DFT results

1. monoclinic Rb4Pu3O10 (rubidium plutonium oxide) (P21/c): r2SCAN+U magnetic polarization J 0.32 T
2. C6H4BCl3N2Se (C2/m): r2SCAN+rVV10 shifted to the HSE06 gap refractive index nb at 589 nm 1.68, n(589 nm) at 6° from the a axis 2.14, n(589 nm) nearly ⊥ ab 2.52